Simulation summary

reaction Al(Me-amd)(CH3)* → Al(CH3)* + Me-amd* on Rh(111), Me-amd: N,N'-dimethylacetamidinate by RPBE//rev-vdW-DF2 => Ea from the adsorbed reactant 0.18 eV
HZO [No. 7], nitrogen interstitial defect, polar orthorhombic phase, Hf and Zr in alternate (001) planes, charge +2, spin 1/2, about C1 symmetry, nucleus: O with 2 Zr at 2.06 to 2.18 Å and 1 Hf at 2.09 Å, 2.49 Å from the atom with the most spin by PBEsol on HSE06 geometries => isotropic ¹⁷O HFCC -5.64 MHz, uniaxial hyperfine constant b of the oxygen-17 nucleus (A∥ = a + 2b) -4.03 MHz, eQV_zz/h at the ¹⁷O nucleus 1.62 MHz, net spin within the atom's Voronoi cell 0.024 electrons
Zr2Al2O7 (amorphous), reaction Al-O + NH3 → Al-NH2 + H-O of one molecule with one Al-O bond, at one 1.96 Å bond picked as typical, with the attacked Al bonded to 5 O, and the leaving O to 1 Al and 2 Zr at angles of 102° and 139° to the bond by r2SCAN+rVV10 (remark: this method missed its lab check on reaction energies; a learned potential made the glass; other bonds change too; the search is unsure in glasses with a metal; the attacked bond doesn't fully break) => energy of reaction from the separated gas molecule and glass, negative when energetically favored 1.56 eV
amorphous Al2O3 with 7.2 F per nm², reaction Al(NMe2)* + F* + HNMe2(g) → Al(NMe2)2* + HF(g) at a top Al atom (originally bonded to 2 O and 2 F), 1.11 nm² cell by RPBE//r2SCAN+rVV10 (remark: not checked against measurements; a state may be metastable; one patch of a glass that a learned potential made; the surface is metastable, as it has a lower form) => reaction energy of the ligand's uptake 1.17 eV